compound & space group & case & method & remark & result \\
\hline
MgCd$_{2}$HgSe$_{4}$ & #121 & - & PET-OMAD-S (machine-learned potential) & - & heat of formation -0.6 eV per atom \\
Pb2Zn3S2Se3 & R3m & - & r2SCAN+rVV10 & - & cell volume per atom 26 Å3/atom \\
MgCd$_{7}$SSe$_{7}$ & #156 & - & HSE06 & - & cell volume per atom 28 Å3/atom \\
V$_{2}$Au & #12 & - & r²SCAN & - & shortest center-to-vertex distance in the Au coordination polyhedron 2.726 Å; maximum first-shell Au–neighbour separation r$_{max}$ 3.320 Å \\
NaFeO6Cl & P312 & - & HSE06 & - & calculated VBM–CBM gap 3.0 eV \\
LiInTe2 & P-3m1 & at 2 GPa & HSE06 & - & volume change -5.048 % \\
CaSiPAs & #24 & - & r2SCANh & - & calculated VBM–CBM gap 1.9 eV \\
InGeS$_{3}$ & #12 & -1% biaxial strain in the (001) plane & LDA & - & E(ε) − E(0) 0.909 meV per atom; mean in-plane normal stress in the tension-positive convention -0.703 GPa \\
AlBiSe & P21/m & +2.4% uniaxial strain along [010] & r2SCAN+D3(BJ) & - & E(ε) − E(0) 3.315 meV per atom; axial stress under uniaxial loading (tensile positive) 1.464 GPa \\
Zn$_{2}$InN & #194 & - & GGA-PBEsol & - & mean density of states in a window of roughly ±0.2 eV centred on E$_{F}$ 0.377 states/eV per atom \\
MgMo4AlC2 & P-6m2 & - & GGA-PBEsol & - & heat of formation -0.1 eV per atom \\
Sc$_{2}$N & #164 & - & MS-B86bl & - & cell volume per atom 17 Å3/atom \\
Sr$_{2}$N$_{2}$H & #15 & - & GGA-PBEsol & - & cell volume per atom 17 Å3/atom \\
Ti$_{6}$Ga$_{2}$N & #139 & - & GGA-PBEsol & - & lowest Γ-point phonon frequency excluding acoustic modes (imaginary reported as negative) 125.3 cm-1 \\
Mg$_{4}$Sc$_{4}$ZnAg & #65 & - & LDA & doubtful: it includes the strain energy of another functional's geometry & heat of formation -0.1 eV per atom \\
MgCuAl & Imma & - & HSE06 & - & cell volume per atom 16 Å3/atom \\
Nb5Ga & Cmmm & - & OFR2 & - & cell volume per atom 17 Å3/atom \\
Au$_{4}$CuGa & #65 & - & GGA-PBEsol & - & ρ(300 K) 11 μΩ·cm \\
Y$_{6}$CrIn$_{2}$N$_{3}$ & #12 & - & LDA & - & mean density of states in a window of roughly ±0.4 eV centred on E$_{F}$ 0.614 states/eV per atom; spin polarisation near the Fermi level 7.79 %; largest on-site spin moment 4.283 μB \\
BeZn$_{3}$Te$_{4}$ & #121 & +2% biaxial strain in the (001) plane & GGA-PBEsol & - & E(ε) − E(0) 4.705 meV per atom; mean in-plane normal stress in the tension-positive convention 1.401 GPa \\
Sn$_{3}$GeS$_{4}$ & #6 & - & rVV10 & without LO-TO splitting & maximum zone-center phonon frequency (no LO-TO splitting) 282 cm-1 \\
BaSr5Ni2O8 & C2 & - & PET-OMat-S (machine-learned potential) & - & isotropic shear modulus μ (Hill approximation) 39.12 GPa; VRH Young's modulus 101.0 GPa; highest Γ-point phonon frequency of the simulation cell 598.4 cm-1; mixing energy relative to Ba$_{3}$NiO$_{4}$ and Sr$_{3}$NiO$_{4}$ in the R$\bar{3}$c structure 11.64 meV per atom; isotropic Poisson ratio (VRH) 0.291; isotropic aggregate V$_{P}$ 5.080 km s⁻¹ \\
CoPtH6 & R-3 & - & r²SCAN & - & magnetic moment 0.1 μB/atom \\
In$_{3}$Ga$_{3}$SSe$_{5}$ & #8 & +1.5% biaxial strain in the (001) plane & r²SCAN & - & calculated minimum direct band gap 1.140 eV \\